Simulation summary

| Compound | Space group | Case | Method | Remark | Defect formation enthalpy ΔHf [eV] |
|---|---|---|---|---|---|
| cubic Fe3As | #223 | neutral vacancy on the iron sublattice (V_Fe), Fe-rich limit, 32-atom supercell | GGA-PBEsol | - | 0.55 |
| tetragonal Zn3Ti2Hf | #123 | neutral zinc-on-titanium antisite (Zn_Ti), 24-atom supercell, elemental reference states | HSE | doubtful: it includes the strain energy of another functional's geometry | 0.54 |